First-principles data

compound & symmetry & functional & vibrational contribution to the free energy at 50 K [meV atom⁻¹] & vibrational contribution to the free energy at 100 K [meV atom⁻¹] & vibrational contribution to the free energy at 200 K [meV atom⁻¹] & vibrational contribution to the free energy at 298 K [meV atom⁻¹] & vibrational contribution to the free energy at 600 K [meV atom⁻¹] & vibrational contribution to the free energy at 1000 K [meV atom⁻¹] \\
\hline
AuLaSSe2Sr & Cmcm & r²SCAN+rVV10 & 21 & 14 & -13 & -53 & -216 & -493 \\